DFT results

When ZnBa$_{2}$O$_{3}$ (Immm, orthorhombic) is calculated with GLLB-SC (remark: doubtful), the hole mass (harmonic mean over directions) is 1.728 m_e.
When Bi$_{2}$OS$_{2}$ (P4/nmm, tetragonal) is calculated with rVV10, the bulk modulus is 65 GPa.
When InCuOTe (P4/nmm, tetragonal) is calculated with r2SCAN+D4, the density of states within about 0.2 eV of the Fermi level is 0.333 states/eV per atom.
When Nb2Ti4Cu3 (P-3m1) is calculated with SevenNet-l3i5 (machine-learned potential), the formation energy is 0.03 eV per atom.
We ran PBEsol on chalcopyrite CuAlS2 (I-42d) (-2% biaxial strain in the (110) plane) and found that its onset of strong absorption (10 per μm) is 2.987 eV, its reflectance at 589 nm is 25.03 %, its refractive index at 589 nm is 3.001, its extinction coefficient at 589 nm is 0.070, its refractive index at 193 nm is 3.042 and its extinction coefficient at 193 nm is 1.557. When unstrained CuAlS2 (chalcopyrite, I-42d) is measured, the refractive index is 2.4.
We ran PBEsol on LiNi$_{4}$Hf (F$\bar{4}$3m, cubic) (remark: without LO-TO splitting) and found that its highest zone-center phonon is 393 cm⁻¹.
When Ag$_{4}$La$_{5}$Si (P4/mmm, tetragonal) is calculated with PBEsol, the volume is 26.0 Å³ per atom.
We ran PBEsol on Pd$_{9}$MnTa$_{2}$ (I4/mmm, tetragonal) (under uniaxial strain of +2.4% in the [100] direction, other dimensions fixed) (remark: not the ground state) and found that its density of states within about 0.4 eV of the Fermi level is 0.542 states/eV per atom, its spin polarisation near the Fermi level is 5.05 %, its largest spin moment on one atom is 4.222 μB, its energy relative to the unstrained cell is 9.023 meV/atom and its uniaxial stress, positive in tension is 7.742 GPa.
When InZnCa (C2/m, monoclinic) is calculated with PET-OMAD-S (machine-learned potential), the formation energy is -0.41 eV per atom.
We ran r2SCAN+D3(BJ) on SnW$_{2}$S$_{6}$ (P3m1, trigonal) and found that its density is 6.468 g/cm³, its mean distance to the nearest neighbour is 2.462 Å, its lattice constant a is 3.302 Å, its lattice constant c is 18.45 Å and its mean distance from the W site to its 6 nearest neighbours is 2.437 Å.
When CrP$_{2}$ (P$\bar{6}$m2, hexagonal) is calculated with SCAN, the computed band gap is 0.22 eV.
When B1 CaO (under uniaxial strain of +2.4% in the [110] direction, other dimensions fixed) is calculated with PBEsol, the energy relative to the unstrained cell is 5.062 meV/atom and the uniaxial stress, positive in tension is 4.956 GPa.
When Co$_{2}$RhSc$_{3}$ (I4/mmm, tetragonal) (external pressure of 4.5 GPa) is calculated with PBEsol, the magnetic moment is 0.00 μB per atom.
We ran LDA on VHfSe$_{2}$Te$_{2}$ (P3m1, trigonal) (external pressure of 1.5 GPa) and found that its magnetic moment is 0.19 μB per atom.
We ran r2SCAN on CuPd$_{5}$ (P$\bar{6}$m2, hexagonal) and found that its elastic constant C33 is 279.9 GPa, its elastic constant C44 is 30.25 GPa, its Poisson's ratio (Hill average) is 0.393, its longitudinal speed of sound in a polycrystal is 4.537 km/s, its transverse speed of sound in a polycrystal is 1.905 km/s and its elastic Debye temperature is 263.2 K.
When SnCuBaF$_{6}$ (C2, monoclinic) is calculated with LDA+U, the magnetic moment is 0.11 μB per atom.